Compound; Symmetry; System; Functional; E_f [eV]
tetragonal hafnium(III) nitride; I4/mmm; neutral H interstitial (Hᵢ), under -1% of biaxial strain in the (001) plane, 32-atom cell, Hf-rich; PET-OMat-S (machine-learned potential); 1.51
hexagonal AuCu₃; P-6m2; neutral Au vacancy (V_Au), 36-atom cell, Au-rich; PET-OMAD-S (machine-learned potential); 0.37